DFT results

MnCuGa (space group Imma) by r²SCAN => formation energy -0.2 eV per atom
scandium uranium nitride (Sc$_3$UN$_4$) (space group No. 65) by r²SCAN => shear modulus 133 GPa, Young's modulus 327 GPa
FeCo$_8$ intermetallic (space group No. 139), (211) surface plane by r²SCAN => work function 4.5 eV
TiCu2P (space group I41/amd) by r²SCAN => formation energy -0.6 eV per atom
Co$_5$Ga intermetallic (space group No. 12), double counting: fixed, kelvin: 600 by r2SCAN+DMFT at 600 K with a fixed double counting, paramagnetic => paramagnet's gap by DMFT 0.0 eV
BaAg$_2$GeS$_4$ (space group No. 121) by QSGW => least direct gap by QSGW 2.94 eV
Ag$_7$Sn$_3$ intermetallic (space group No. 12) by r2SCAN+rVV10 => formation energy 0.0 eV per atom
Ba3Pb2(BO3)3Br (space group C2221) by DD-r2SCANH with spin-orbit coupling => computed band gap 4.8 eV